Computed values

Task: estimate the r2SCAN+rVV10 on rescaled r2SCAN geometries result for one O atom captured by the N monovacancy in tetragonal Ti₂CN (space group I4₁/amd) (O coordinated by 6 Ti) (remark: not checked against measurements; the lowest interstitial has a host atom off its site, which may take a high barrier to reach; in the undisturbed crystal it would dissolve less, bind to vacancies much more strongly and perhaps move faster).
Answer: binding energy of interstitial O to the vacancy (positive if they attract, without zero-point energy) 5.79 eV and binding energy of interstitial O to the vacancy (positive if they attract, with zero-point energy from r2SCAN) 5.80 eV

Q: What does r2SCAN give for one O atom captured by the N monovacancy in trigonal Nb₂N (space group P3̄1m) (energetically preferred N site, 6 Nb in the coordination shell of O) (remark: not checked against measurements; includes the vacancy's move to another kind of site)?
A: The binding energy of interstitial O to the vacancy (positive if they attract, without zero-point energy) is 1.74 eV and the binding energy of interstitial O to the vacancy (positive if they attract, with zero-point energy) is 1.74 eV.

Task: estimate the r2SCAN+rVV10 on rescaled r2SCAN geometries result for one O atom captured by the Ti monovacancy in tetragonal TaTiN₂ (space group I4₁/amd) (O next to 1 Ti, 2 Ta and 3 N) (remark: not checked against measurements; the real crystal is probably full of vacancies, unlike this ideal one).
Answer: binding energy of interstitial O to the vacancy (positive if they attract, without zero-point energy) 0.86 eV and binding energy of interstitial O to the vacancy (positive if they attract, with zero-point energy from r2SCAN) 0.87 eV